Simulation summary

- (11-20) Ti2Co3Sn2 surface (space group R3m): DFT-r2SCAN surface formation energy 1.84 J m-2
- (331) LiMnIrH6 surface (space group F-43m): DFT-r2SCAN (remark: perhaps lowered by a distortion) surface formation energy 0.50 J m-2
- BaSn3S4 (space group R-3m), (01-15) surface: r2SCAN+rVV10 surface formation energy 0.27 J m-2
- 19H-SiC (space group P3m1), (10-12) surface: DFT-r2SCAN (remark: may be polar) surface formation energy 3.51 J m-2 [expt.: SiC (phase not stated): mean surface energy 2.8 J/m² (ceramic)]
- (411) CrB4 surface (space group Im-3m), nonmagnetic calculation: DFT-r2SCAN surface formation energy 0.11 J m-2
- (100) NdPtAl3 surface (space group I4mm): r2SCAN+rVV10 surface formation energy 1.69 J m-2
- (22-1) Mg3Ag7Hg2 surface (space group C2/m): DFT-r2SCAN surface formation energy 0.76 J m-2
- ThCo2Ni3 (space group Cmmm), (110) surface: DFT-r2SCAN surface formation energy 2.02 J m-2
- (210) HfCuSi surface (space group Pnma): DFT-r2SCAN surface formation energy 1.83 J m-2
- AuCl (space group I41/amd), (112) surface: r2SCAN+rVV10 surface formation energy 0.35 J m-2
- (103) BaPd5Si2 surface (space group Immm): DFT-r2SCAN surface formation energy 0.96 J m-2
- (111) As2S5 surface (space group Fdd2): r2SCAN+rVV10 (remark: may be polar) surface formation energy 0.27 J m-2
- (201) Na2MgBr4 surface (space group Cmmm): DFT-r2SCAN surface formation energy 0.15 J m-2
- (100) Zn4MnSe4S surface (space group Imm2): DFT-r2SCAN surface formation energy 0.47 J m-2
- Ba2LaFe3O9 (space group P-3m1), (10-10) surface: DFT-r2SCAN (remark: may be polar) surface formation energy 1.05 J m-2
- (013) TaFeP surface (space group Pnma), nonmagnetic calculation: DFT-r2SCAN surface formation energy 2.58 J m-2
- chalcopyrite ZnGeSb2 (space group I-42d), (101) surface: DFT-r2SCAN surface formation energy 0.62 J m-2
- LaBi3S6 (space group P21/m), (10-1) surface: r2SCAN+rVV10 surface formation energy 0.44 J m-2
- (10-11) CaAuP surface (space group P63/mmc): DFT-r2SCAN surface formation energy 0.89 J m-2
- MnFeAl (space group P63/mmc), (10-10) surface: DFT-r2SCAN surface formation energy 2.28 J m-2
- Sc2Ni2Sn (space group Cmmm), (061) surface, no spin: DFT-r2SCAN surface formation energy 1.44 J m-2
- Hf5Co (space group Cmcm), (112) surface, no spin: DFT-r2SCAN surface formation energy 1.96 J m-2
- PtO (space group P42/mmc), (001) surface: r2SCAN+rVV10 surface formation energy 1.41 J m-2
- (100) BaPd2InSn surface (space group P4/nmm): DFT-r2SCAN (remark: perhaps lowered by a distortion) surface formation energy 0.75 J m-2
- (001) Rb6Au2Se surface (space group Immm): r2SCAN+rVV10 surface formation energy 0.22 J m-2
- (001) Mn5Co2 surface (space group C2/m): DFT-r2SCAN surface formation energy 2.24 J m-2
- (104) BaMn2Ge2 surface (space group I4/mmm): DFT-r2SCAN surface formation energy 0.86 J m-2
- GeSiTe3 (space group P-31m), (10-13) surface: r2SCAN+rVV10 surface formation energy 0.26 J m-2
- (103) Sr4Sb2O surface (space group I4/mmm): r2SCAN+rVV10 (remark: may be polar) surface formation energy 0.68 J m-2
- NdTh8 (space group I4/mmm), (001) surface: DFT-r2SCAN surface formation energy 1.15 J m-2
- (-111) Hf3Ni7 surface (space group P-1), nonmagnetic calculation: DFT-r2SCAN surface formation energy 2.38 J m-2
- (100) enargite-type Cu3PSe4 surface: DFT-r2SCAN (remark: may be polar) surface formation energy 0.32 J m-2